PET-OMAD-S (machine-learned potential) predicts that Al3 C9 Ta11 Ti1 (Cm, no. 8) (intermediate pair configuration) has an interaction energy of the pair (negative for attraction) of 0.227 eV.
r2SCAN+rVV10+SOC gives Cu4 Se7 Si2 Te1 Zn2 (Cc, no. 9) (intermediate pair configuration) (remark: doubtful: it includes the strain energy of another functional's geometry) an interaction energy of the pair (negative for attraction) of -0.051 eV.
r2SCAN+SOC gives Sr9YAg4Zn2 (Cm) (far pair) (remark: doubtful: it includes the strain energy of another functional's geometry) an interaction energy of the pair (negative for attraction) of -0.048 eV.
LDA predicts that Cd2Al7GeAs8S2 (Pm) (close pair) (remark: doubtful: it includes the strain energy of another functional's geometry) has an interaction energy of the pair (negative for attraction) of -0.158 eV.
LDA gives Pt5 S1 Se7 Te2 (P-1, no. 2) (two solute atoms near each other) (remark: doubtful: it includes the strain energy of another functional's geometry) an interaction energy of the pair (negative for attraction) of -0.021 eV.
PBEsol gives Pt9Ge5As (P21/m) (middle pair) (remark: doubtful) an interaction energy of the pair (negative for attraction) of 0.048 eV.
HSE06 predicts that a sheet of Zr6S3Se8Cl (far pair) (remark: doubtful: it includes the strain energy of another functional's geometry) has an interaction energy of the pair (negative for attraction) of 0.139 eV.
PBEsol predicts that As1 Ge2 N7 Y4 Zn2 (P1, no. 1) (intermediate pair configuration) (remark: doubtful: the reference from which the result counts may be unsound) has an interaction energy of the pair (negative for attraction) of 2.486 eV.
SOGGA gives Cd3Zn6Se3AsTe5 (Cm) (far pair) (remark: doubtful: it includes the strain energy of another functional's geometry) an interaction energy of the pair (negative for attraction) of 0.015 eV.
SCAN0 gives Ga3 In12 N13 Si2 (C2, no. 5) (two solute atoms far from each other) (remark: doubtful: it includes the strain energy of another functional's geometry) an interaction energy of the pair (negative for attraction) of -0.724 eV.
CHGNet 0.3.0 (machine-learned potential) predicts that Pb4 Sb1 Se2 Sn4 Te5 (Cm, no. 8) (two solute atoms near each other) has an interaction energy of the pair (negative for attraction) of -0.060 eV.
HSE12s gives Cs4Al4AsTe7 (P1) (middle pair) (remark: doubtful: it includes the strain energy of another functional's geometry) an interaction energy of the pair (negative for attraction) of 0.098 eV.